Calculated properties

* orthorhombic magnesium silicon nitride in Pna2_1, #33: r2SCAN upper limit of the energy barrier to polarisation reversal 267 meV atom⁻¹, upper bound to the double-well depth of the polar distortion 267 meV atom⁻¹, upper bound on the theoretical polarization switching field 55.0 MV/cm